Ba3Ti2ZrO9 (Cmmm), -1.6% biaxial strain in the (001) plane | optB88-vdW | calculated band gap: 2.11 eV